First-principles data

scission of chemisorbed OSiO into adsorbed SiO and adsorbed O on CsCl-type RuSi(110) with Ru/Si termination | rev-vdW-DF2 | stretched Si-O bond length in the TS geometry (bond breaking) 2.45 Å | magnitude of the imaginary frequency at the transition state in the rigid-slab approximation 152 cm^-1 | q_Bader(ads) at the TS -1.75 e | ZPVE correction to the forward barrier height -0.04 eV
reaction Si(CH3)(OCH(CH2N(CH3)2)(CH3))* → dmap* + SiCH3* on Ni(111), dmap: 1-dimethylamino-2-propoxide | rev-vdW-DF2 | stretched Si-O bond length in the TS geometry (bond breaking) 2.41 Å | magnitude of the imaginary frequency at the transition state in the rigid-slab approximation 173 cm^-1 | q_Bader(ads) at the TS 0.19 e | ZPVE correction to the forward barrier height -0.04 eV
reaction Si(CH3)3(OC(CF3)(CHC(CF3)(O)))* → hfac* + Si(CH3)3* on Ru(0001), hfac: hexafluoroacetylacetonate | rev-vdW-DF2 | stretched Si-O bond length in the TS geometry (bond breaking) 2.13 Å | magnitude of the imaginary frequency at the transition state in the rigid-slab approximation 65 cm^-1 | q_Bader(ads) at the TS -1.13 e | ZPVE correction to the forward barrier height -0.05 eV
the reaction OSiO* → SiO* + O* on Ir(111) | rev-vdW-DF2 | stretched Si-O bond length in the TS geometry (bond breaking) 2.14 Å | magnitude of the imaginary frequency at the transition state in the rigid-slab approximation 228 cm^-1 | q_Bader(ads) at the TS -0.10 e | ZPVE correction to the forward barrier height -0.05 eV
the reaction Si(CH3)2(OH)* → Si(CH3)2* + OH* on W(110) | rev-vdW-DF2 | stretched Si-O bond length in the TS geometry (bond breaking) 2.54 Å | magnitude of the imaginary frequency at the transition state in the rigid-slab approximation 152 cm^-1 | q_Bader(ads) at the TS -0.61 e | ZPVE correction to the forward barrier height -0.05 eV
reaction Si(CH3)(OC(CF3)(CHC(CF3)(O)))* → hfac* + SiCH3* on Cu(111), hfac: hexafluoroacetylacetonate | rev-vdW-DF2 | stretched Si-O bond length in the TS geometry (bond breaking) 2.56 Å | magnitude of the imaginary frequency at the transition state in the rigid-slab approximation 68 cm^-1 | q_Bader(ads) at the TS -0.30 e | ZPVE correction to the forward barrier height 0.02 eV